{"compound": "low-cristobalite SiO2(101) with 4.9 single silanol groups per square nanometre", "system": "reaction O-WCl4* + N2H4 → O-WCl3(NHNH2)* + HCl (co-reactant's ligand exchange; following O-H* + WCl5 → O-WCl4* + HCl; the grafted W is bonded to one O and one OH of the surface), slab model with a 1.63 nm² lateral cell", "method": "r2SCAN+rVV10", "remark": "the saddle may be that of another motion", "Bader charge of the reacting O atom at the transition state [e]": -1.49, "Bader charge of the reacting W atom at the transition state [e]": 2.39, "Bader charge of the reacting Cl atom at the transition state [e]": -0.27, "Bader charge of the reacting N atom at the transition state [e]": -0.72}